At the WC level, Ga₃BSb₄ (R3m, no. 160) shows an E_form of 0.11 eV per atom.

According to LDA, ordered CoP₀.₅As₀.₅ (P-6m2, no. 187) has an E_form of -0.44 eV per atom.

At the PBEsol level, manganese bismuthide (P6₃/mmc, no. 194) (no spin) (remark: doubtful: it includes the strain energy of another functional's geometry) shows an E − E_FM (FM-initialized reference) of 444.9 meV per Mn atom.

At the HSE06@PBE level, a free-standing 2D crystal of SnSiS₂Se₂ (+3% biaxial strain in its plane) shows a calculated direct band gap of 1.358 eV.